DFT results

Task: estimate the r2SCAN+rVV10 result for rhombohedral Ag2BiSbSe4 [R-3m, No. 166].
Answer: ΔEf -0.3 eV per atom

Q: What does r2SCAN+rVV10 give for hexagonal KVCl3 [P63/mmc, No. 194]?
A: The ΔEf is -2.0 eV per atom.
In the lab, KVCl3 (phase not stated) shows a formation enthalpy of -235.1 kcal/mol.

Q: What does DFT (r2SCAN) give for tetragonal SrRuSnF [P4/nmm, No. 129]?
A: The ΔEf is -1.7 eV per atom.

Task: estimate the DFT (r2SCAN) result for Nb2Mn3Fe [C2].
Answer: ΔEf 0.0 eV per atom

Q: What does DFT (r2SCAN) give for triclinic Ga4P5H3 [P1, No. 1]?
A: The ΔEf is -0.3 eV per atom.

Task: estimate the r2SCAN+D4 result for SbBO3 [R3c].
Answer: ΔEf -1.9 eV per atom

Task: estimate the PBE+U result for trigonal Na2Fe3O5 [P-3m1, No. 164].
Answer: ΔEf -1.6 eV per atom

Q: What does r2SCAN+rVV10 give for GdWO3N [P1]?
A: The ΔEf is -2.6 eV per atom.

Q: What does DFT (r2SCAN) give for tetragonal Zr4CoNi [I422, No. 97]?
A: The ΔEf is -0.2 eV per atom.

Q: What does DFT (r2SCAN) give for orthorhombic ordered Na0.5Li2.5BN2 [Cmcm, No. 63]?
A: The ΔEf is -0.9 eV per atom.

Q: What does r2SCAN+rVV10 give for AgRuF7 [P63mc]?
A: The ΔEf is -1.7 eV per atom.

Q: What does DFT (PBE) give for triclinic cadmium pyroborate (Cd2B2O5) [P-1, No. 2]?
A: The ΔEf is -1.8 eV per atom.

Q: What does DFT (r2SCAN) give for rhombohedral SrPtZn2 [R-3m, No. 166]?
A: The ΔEf is -0.6 eV per atom.

Task: estimate the DFT (r2SCAN) result for hexagonal RbOsO3 [P63/mmc, No. 194].
Answer: ΔEf -1.4 eV per atom

Q: What does r2SCAN+U give for monoclinic manganese dihydrogen diphosphate (MnH2P2O7) [C2/c, No. 15]?
A: The ΔEf is -2.1 eV per atom.

Q: What does DFT (r2SCAN) give for KTa(BO3)2 [R-3]?
A: The ΔEf is -2.8 eV per atom.

Q: What does DFT (PBE) give for Tl2CrO4 [P-3m1]?
A: The ΔEf is -1.5 eV per atom.
Experimentally, Tl2CrO4 (Pnma) has a formation enthalpy of -225.8 kcal/mol, or -1.399 eV/atom (298 K).

Task: estimate the r2SCAN+rVV10 result for cubic potassium tetrathiovanadate (K3VS4) [I-43m, No. 217].
Answer: ΔEf -1.3 eV per atom

Task: estimate the DFT (PBE) result for rhombohedral tungsten(III) oxide (W2O3) [R-3c, No. 167] (non-spin-polarized).
Answer: ΔEf -1.5 eV per atom

Q: What does r2SCAN+rVV10 give for Rb2CuHgBr6 [P21/c]?
A: The ΔEf is -1.1 eV per atom.

Q: What does DFT (r2SCAN) give for orthorhombic ZrFe3CoP2 [Pmn21, No. 31]?
A: The ΔEf is -0.7 eV per atom.

Task: estimate the DFT (r2SCAN) result for orthorhombic ReMn6Ir6 [Immm, No. 71].
Answer: ΔEf -0.4 eV per atom

Task: estimate the DFT (r2SCAN) result for tetragonal Zr5V2H13 [I-4m2, No. 119].
Answer: ΔEf -0.5 eV per atom

Q: What does r2SCAN+rVV10 give for tetragonal K2AgVS4 [I-42m, No. 121]?
A: The ΔEf is -1.1 eV per atom.